DFT (r2SCAN) predicts that Ti₂TcO₆ [Pnnm] has a volumetric mass density of 5.02 g/cc, a decomposition energy ΔE_d (compound minus competing phases) of 12 meV/atom and a cohesive energy E_c of 6.39 eV atom⁻¹.
DFT (r2SCAN) predicts that SrYO2 [P21/m] (remark: the magnetic order is undecided) has a total magnetic moment per atom of 0.02 μB/atom.
DFT (r2SCAN) gives a (110) slab of Ba₂Fe₃RuGe₄ [C2] a γ_surf of 0.78 J/m².
DFT (r2SCAN) gives TiV₅Ga₂ [Pmmm] a maximum local magnetic moment of 1.44 Bohr magnetons, a magnetization of 0.00 T, a magnitude of the spin polarization at the Fermi level of 0.00 % and an energy gain of the FM state over the most stable alternative spin configuration of -46.3 meV per magnetic atom.
r²SCAN+rVV10 predicts that RbZnSb [P4/nmm] has a total magnetic moment per atom of 0.00 μB/atom.
DFT (r2SCAN) predicts that MoCr2Al8 [C2/m] (no spin) has a volumetric mass density of 4.44 g/cc, a cohesive energy E_c of 3.94 eV atom⁻¹ and a density of states at the Fermi energy of 0.059 per eV per atom.
DFT (r2SCAN) gives BaCrRuH₆ [P4₃] a volumetric mass density of 4.80 g/cc and a cohesive energy E_c of 3.19 eV atom⁻¹.
DFT (r2SCAN) predicts that Na₃PbTi₂(CN₂)₆ [P3̄1m] has a G of 25 GPa and a Young's modulus of 67 GPa.
r²SCAN+U gives MnFeF₆ [C2/c] a maximum altermagnetic spin splitting of 0.33 eV, an average altermagnetic spin splitting of 0.107 eV and an altermagnetic (AM) stabilisation energy ΔE = min(E_non-AM) − min(E_AM) of 2.9 meV per magnetic atom.
DFT (r2SCAN) gives Zr5B3 [I4/mcm] a total magnetic moment per atom of 0.32 μB/atom.
r²SCAN+U gives SrFeSi2O6 [C2221] a calculated smallest direct band-gap energy E_g,dir of 3.45 eV.
r²SCAN+DMFT at 600 K with a fixed double counting, paramagnetic gives NbFeB [P6̄2m] (double counting: fixed, bands: r2scan, kelvin: 600) an energy gap from paramagnetic DMFT of 0.0 eV, a maximum single-axis long-lived local moment of the paramagnetic phase from DMFT of 0.43 Bohr magnetons and a largest DMFT instantaneous on-site magnetic moment (z component) of 1.75 Bohr magnetons.
DFT (r2SCAN) predicts that a (111̄) slab of CuRh(SO₄)₂ [C2/m] has a work function φ of 6.43 eV.
DFT (r2SCAN) gives Hf₇B₂ [P6̄m2] (spin-restricted) an enthalpy of formation of -0.34 eV atom⁻¹.
DFT (r2SCAN) predicts that ZnTiN₂ [Cm] has an enthalpy of formation of -1.02 eV atom⁻¹.
r²SCAN+rVV10 gives Sc₃MgPtP₅ [P6₃mc] a volumetric mass density of 4.62 g/cc, a cohesive energy E_c of 5.07 eV atom⁻¹ and a density of states at the Fermi energy of 0.179 per eV per atom.
DFT (r2SCAN) gives ordered Ba₁.₅Ca₀.₅SiO₄ [P3̄m1] an enthalpy of formation of -3.29 eV atom⁻¹.
HSEsol gives BaSr₂Tc₃O₉ [I4/mmm] a total magnetic moment per atom of 0.00 μB/atom.
DFT (r2SCAN) predicts that MnAl₂ [I4/mmm] (spin-restricted) has a volumetric mass density of 4.66 g/cc, a cohesive energy E_c of 3.53 eV atom⁻¹ and a density of states at the Fermi energy of 2.236 per eV per atom.
DFT (r2SCAN) predicts that Ba3Ca2O5 [P3] has an enthalpy of formation of -2.89 eV atom⁻¹.
r²SCAN+rVV10 predicts that Cu₂CoSe₃ [P6₃/mmc] has a volume per atom of 17.8 Å^3/atom.
hybrid DFT (HSE06) predicts that BeGaAsTe [R3m] has an enthalpy of formation of -0.46 eV atom⁻¹.
r²SCAN+U predicts that CuMnRh2O5 [P-6m2] has a volume per atom of 11.2 Å^3/atom.
r²SCAN+U gives CaCu₃Al₂Os₂O₁₂ [Pn3̄] a volume per atom of 9.7 Å^3/atom.
DFT (r2SCAN) predicts that NiGe₃₅Si₄ [I4̄] has a volumetric mass density of 5.06 g/cc, a decomposition energy ΔE_d (compound minus competing phases) of 64 meV/atom, a cohesive energy E_c of 3.94 eV atom⁻¹ and a density of states at the Fermi energy of 0.20 per eV per atom.
DFT (r2SCAN) gives CaCuSF [P4/nmm] a G of 41 GPa and a Young's modulus of 105 GPa.
DFT (r2SCAN) predicts that Li2AgF6 [P21/c] has a volume per atom of 11.6 Å^3/atom.
DFT (r2SCAN) gives the (001) surface of LiBC2O6 [C2] a γ_surf of 0.48 J/m².
DFT (r2SCAN) gives Sn₂C [P6̄m2] (spin-restricted) a volumetric mass density of 4.87 g/cc, a cohesive energy E_c of 4.61 eV atom⁻¹ and a density of states at the Fermi energy of 0.247 per eV per atom.
DFT (r2SCAN) gives a (310) slab of Mn₃AlB [Pm3̄m] a γ_surf of 1.91 J/m².
r²SCAN+rVV10 predicts that V₃PdSb₃ [Ama2] has a calculated band-gap energy of 0.00 eV.
DFT (r2SCAN) gives WNiCu₂ [P4/nmm] a total magnetic moment per atom of 0.00 μB/atom.